Calculated properties

| compound | symmetry | functional | remark | mean density of states in a window of roughly ±0.2 eV centred on EF [states/eV per atom] |
|---|---|---|---|---|
| NbVSi2 | Pmmm, No. 47 | DFT (PBE) | - | 0.644 |
| GeTe | P63/mmc, No. 194 | rev-vdW-DF2 | doubtful | 0.137 |